Formula; Space group; Functional; Result
Al3BN4; Imm2; HSE06; volume 9.4 Å³ per atom
Föppl-structure lithium peroxide; -; HSE06; "onset of strong absorption (10 per μm) 7.001 eV; reflectance at 589 nm 5.560 %; refractive index at 589 nm 1.617; extinction coefficient at 589 nm 0.000; refractive index at 193 nm 1.784; extinction coefficient at 193 nm 0.104"